DFT results

formula & symmetry & theory & remark & net moment [μB per atom] \\
\hline
rhombohedral Al1 S2 & R3m & rev-vdW-DF2 & - & 0.0 \\
orthorhombic Al2 Ge1 N4 Zn1 & Pmn2$_1$ & r2SCAN & - & 0.0 \\
tetragonal Al1 F4 H2 K1 Na1 Rb1 & P4$_2$/mmc & r2SCAN & - & 0.0 \\
orthorhombic Er1 I1 Te1 & Pmmn & rev-vdW-DF2 & 4f moments left out & 0.0 \\
monoclinic C1 Mo1 Tc6 & P2$_1$ & r2SCAN & - & 0.0 \\
cubic B1 Be16 C7 & Fm$\bar{3}$m & r2SCAN & - & 0.0 \\
MgHg2CdS4 & I-42m & r2SCAN+rVV10 & - & 0.0 \\
NiPd3O8 & R-3m & r2SCANh & - & 0.0 \\
monoclinic Hf1 Na2 Ni1 O4 & P2/c & r2SCAN+U & - & 0.0 \\
orthorhombic Ag1 Te5 & Cmcm & r2SCAN+rVV10 & - & 0.0 \\
trigonal Ag5 Au2 C2 Ti3 & P$\bar{3}$m1 & r2SCAN & - & 0.0 \\
tetragonal In1 O4 Pa1 & P4/mmm & HSE06 & - & 0.0 \\
trigonal O6 Ru1 Ti1 Y1 & P312 & r2SCAN & - & 0.0 \\
trigonal Al2 F24 Ge4 Hg9 & P$\bar{3}$ & r2SCAN+D4 & - & 0.0 \\
tetragonal Mg1 N1 Sb1 Th1 & P4/nmm & r2SCAN & - & 0.0 \\
tetragonal Ge1 Hf1 Ir4 Sb3 Ti3 & P$\bar{4}$m2 & r2SCAN & - & 0.0 \\